Calculated properties

| Formula | Symmetry | System | Method | Remark | Result |
|---|---|---|---|---|---|
| trigonal intermetallic Pd2In3(11-20) surface | P-3m1 | 6.8 Å thick | r²SCAN | - | workfunction 4.38 eV |
| trigonal TiSnPt2S8 (titanium tin platinum sulfide) | P3m1 | P-on-S substitution (site 5 of 8), 1 of 32 replaced | r2SCAN+rVV10 | - | lattice parameter a 3.556 Å; unit-cell parameter c 21.68 Å; average of the 3 shortest interatomic distances from the doping site 2.361 Å; atomic volume change ΔΩ/Ω_0 -1.467 % |
| Sr2NiO3Cl | P4/nmm | (100) surface, 7.6 Å film | r²SCAN | - | net magnetization 0.14 μB/atom |
| orthorhombic SnGe2 (tin germanide) | Imma | (110) face, film thickness: 6.0 Å, termination: H | vdW-DF3-opt2 | - | ionisation energy 5.23 eV |
| PtSSe | - | Br substituting for Se in a sheet, 1 in 12 | HSE06 | doubtful: a missing or small moment may come from starting with too little spin, or none | computed largest spacing between adjacent energy levels near the Fermi level 1.982 eV; computed energy gap between occupied and unoccupied states 0.000 eV |
| trigonal BaRhBiO6 (barium rhodium bismuth oxide) | P312 | (11-20) face, 10.8 Å thick | BEEF-vdW | - | CBM depth below vacuum 6.17 eV |
| cubic ordered Ba0.75Sr0.25Po | Pm-3m | - | PET-MAD-S 1.6 (machine-learned potential) | - | bulk modulus K 31 GPa |
| hexagonal intermetallic YCoGa(10-10) surface | P-62m | 6.0 Å thick | HSE12s | - | computed energy gap 0.00 eV |
| orthorhombic In4Ga2PAs5 | Pmm2 | neutral As vacancy (site 4 of 5), 24-site supercell | r²SCAN | - | mean outward relaxation of the nearest neighbours around the defect -0.187 Å; largest displacement magnitude among host-lattice atoms 0.984 Å |
| hexagonal intermetallic Y2CuAl3 | P63/mmc | - | r²SCAN | - | volume 19.2 Å^3/atom |
| tetragonal Ba2MnO4 (barium manganese oxide) | I4/mmm | (001) face, 13.1 Å thick | HSE03 | not the ground state; doubtful | computed energy gap 0.33 eV |
| monoclinic HfSnS2Se2 | C2/m | P-on-S substitution (next to 3 Sn), 1 of 8 replaced | mBEEF | doubtful | total spin magnetic moment of the cell 1 μ_B; maximum spin magnetic moment on a single atom 0.211 μ_B |